Simulation summary

Within r2SCAN meta-GGA, Mo(W)–H(i) in tungstenite (WS2) (space group P6_3/mmc, hexagonal) (2H polytype, experimental lattice constants, charge state +1) (remark: such values missed their lab check, which had only other elements) is found to have an initial-state W 4f binding-energy shift from the perfect crystal (one atom 0.9 Å from the defect's centre) of 0.83 eV, an initial-state S 2p binding-energy shift from the perfect crystal (mean over 2 atoms 2.2 Å from the defect's centre, the lower in value of 2 sorts there) of 0.50 eV, an initial-state S 2p binding-energy shift from the perfect crystal (mean over 2 atoms 2.2 Å from the defect's centre, the higher in value of 2 sorts there) of 0.58 eV, an initial-state S 2p binding-energy shift from the perfect crystal (mean over 2 atoms 3.2 Å from the defect's centre, the lower in value of 2 sorts there) of 0.38 eV, an initial-state S 2p binding-energy shift from the perfect crystal (mean over 2 atoms 3.2 Å from the defect's centre, the higher in value of 2 sorts there) of 0.57 eV and an initial-state W 4f binding-energy shift from the perfect crystal (one atom 3.3 Å from the defect's centre) of 0.79 eV.